Calculated properties

compound  theory  remark  result
orthorhombic PbO (100) grown on hexagonal AgCoO2 (0001)  r2SCAN+rVV10  -  W_sep 1.06 J/m2; shortest interatomic distance across the interface 2.50 Å; interface dipole (ID) -1.18 eV
orthorhombic LaYO3 (100) grown on orthorhombic Ag2SeO4 (011)  r2SCAN+rVV10  -  W_sep 1.24 J/m2; shortest interatomic distance across the interface 2.12 Å; interface dipole (ID) -0.124 eV
P21/m MoTe2(001) on Pca21 HfO2(110)  r2SCAN+rVV10  this method failed a lab check: work of separation  W_sep 0.501 J/m2
body-centered tetragonal In (110) grown on fcc Pt (111)  r2SCAN+rVV10  -  W_sep 3.23 J/m2; shortest interatomic distance across the interface 2.64 Å; contact potential -1.66 eV